First-principles data

[AMSET without the carriers' screening of phonons (r2SCAN's bands fitted to HSE06's, with spin-orbit coupling)] NaAlSb4 [Pnma, orthorhombic], temperature: 600, bands: hse06, carriers: electrons, doping: 19: relative contribution of polar optical phonons to electron scattering in the pure crystal at 600 K = 85 %, polar optical phonon scattering rate of electrons in the pure crystal at 600 K = 62.4 per ps, σ (AMSET, n_e = 10¹⁹ cm⁻³, T = 600 K) = 79 S/cm, thermoelectric power from AMSET for 10¹⁹ electrons/cm³ at 600 K = -353 μV/K